{"compound": "orthorhombic RhAsTe", "space_group": "Pca2₁, No. 29", "method": "LDA", "remark": "doubtful: it includes the strain energy of another functional's geometry", "E_f [eV/atom]": -0.52}
{"compound": "tetragonal ordered W₀.₃₇₅Mo₀.₆₂₅", "space_group": "P4/mmm, No. 123", "method": "MACE-MPA-0 (machine-learned potential)", "E_f [eV/atom]": 0.00}
{"compound": "Hf3ZrN3", "space_group": "R3m", "method": "SevenNet-0 (machine-learned potential)", "E_f [eV/atom]": -1.53}
{"compound": "monoclinic ordered TiTa₀.₅Nb₀.₅Cu₄", "space_group": "C2/m, No. 12", "method": "vdW-DF-cx", "remark": "doubtful: it includes the strain energy of another functional's geometry", "E_f [eV/atom]": -0.06}
{"compound": "rhombohedral ordered Ga₁.₅Al₀.₅O₃", "space_group": "R3̄, No. 148", "method": "LDA", "remark": "doubtful: it includes the strain energy of another functional's geometry", "E_f [eV/atom]": -2.52}
{"compound": "rhombohedral BaMgS₂O₈", "space_group": "R3̄, No. 148", "method": "LDA", "remark": "doubtful: it includes the strain energy of another functional's geometry", "E_f [eV/atom]": -2.50}
{"compound": "tetragonal Al₃NiPt₄", "space_group": "I4/mmm, No. 139", "method": "LAK", "remark": "doubtful: it includes the strain energy of another functional's geometry", "E_f [eV/atom]": -0.83}
{"compound": "cubic CsRbKIrBr₆", "space_group": "F4̄3m, No. 216", "method": "MS-PBEl", "E_f [eV/atom]": -1.18}
{"compound": "trigonal Cs₆OPo₂", "space_group": "P3̄m1, No. 164", "method": "PBEsol", "E_f [eV/atom]": -1.00}
{"compound": "trigonal ordered Ga₀.₇₅Al₀.₂₅Sb₀.₂₅As₀.₇₅", "space_group": "P3m1, No. 156", "method": "SevenNet-l3i5 (machine-learned potential)", "E_f [eV/atom]": -0.30}
{"compound": "NiPdO2", "space_group": "I4122", "method": "r2SCAN+rVV10", "remark": "doubtful: it includes the strain energy of another functional's geometry", "E_f [eV/atom]": -0.87}
{"compound": "tetragonal AgCu₂", "space_group": "I4/mcm, No. 140", "method": "PBEsol", "E_f [eV/atom]": 0.42}
{"compound": "Ti3TaAl4", "space_group": "C2/m", "method": "r2SCAN+SOC", "E_f [eV/atom]": -0.42}
{"compound": "MgHgBe2Te4", "space_group": "P3m1", "method": "rSCAN", "remark": "doubtful: it includes the strain energy of another functional's geometry", "E_f [eV/atom]": -0.45}
{"compound": "hexagonal InAg", "space_group": "P6₃/mmc, No. 194", "method": "r2SCAN", "E_f [eV/atom]": 0.01}
{"compound": "D1a WNi₄", "method": "HSE06", "E_f [eV/atom]": 0.06}
{"compound": "hexagonal La₂LiZnSi₂", "space_group": "P6̄m2, No. 187", "method": "PBEsol", "E_f [eV/atom]": -0.56}
{"compound": "tetragonal CaZn₄Si₃", "space_group": "P4/mmm, No. 123", "method": "PBEsol", "E_f [eV/atom]": -0.16}
{"compound": "trigonal SnCSi", "space_group": "P3m1, No. 156", "method": "optB88-vdW", "E_f [eV/atom]": 0.65}
{"compound": "tetragonal PbGeP₂", "space_group": "I4̄2d, No. 122", "method": "MS2", "remark": "doubtful: it includes the strain energy of another functional's geometry", "E_f [eV/atom]": 0.13}
{"compound": "trigonal MgPbSnS₃", "space_group": "P3m1, No. 156", "method": "r2SCAN", "E_f [eV/atom]": -0.85}
{"compound": "cubic ordered Mg₀.₅Zn₀.₅Lu", "space_group": "Fm3̄m, No. 225", "method": "WC", "E_f [eV/atom]": -0.12}
{"compound": "hexagonal SrTl₂P₂", "space_group": "P6₃/mmc, No. 194", "method": "PET-OMAD-S (machine-learned potential)", "E_f [eV/atom]": -0.37}
{"compound": "hexagonal HfS", "space_group": "P6₃mc, No. 186", "method": "MACE-MPA-0 (machine-learned potential)", "E_f [eV/atom]": -1.04}
{"compound": "tetragonal Zr₂CuSn", "space_group": "P4/mmm, No. 123", "method": "optPBE-vdW", "E_f [eV/atom]": -0.29}
{"compound": "rhombohedral ZnAlSbS", "space_group": "R3m, No. 160", "method": "mBEEF", "E_f [eV/atom]": -0.52}
{"compound": "triclinic InFeF₆", "space_group": "P1̄, No. 2", "method": "r2SCAN+rVV10", "E_f [eV/atom]": -2.73}
{"compound": "rhombohedral MgCrCl₆", "space_group": "R3̄, No. 148", "method": "HSE06", "E_f [eV/atom]": -1.23}
{"compound": "hexagonal SrMg₃Cd₂", "space_group": "P6/mmm, No. 191", "method": "rev-vdW-DF2", "E_f [eV/atom]": -0.20}
{"compound": "trigonal ordered Hf₀.₅Zr₀.₅Se₁.₅Te₀.₅", "space_group": "P3m1, No. 156", "method": "r2SCAN+rVV10", "E_f [eV/atom]": -1.42}
{"compound": "MgLaPtAu", "space_group": "R3m", "method": "vdW-DF-cx", "E_f [eV/atom]": -0.83}
{"compound": "monoclinic CaMnBr₄Cl₂", "space_group": "C2, No. 5", "method": "rVV10", "E_f [eV/atom]": -1.49}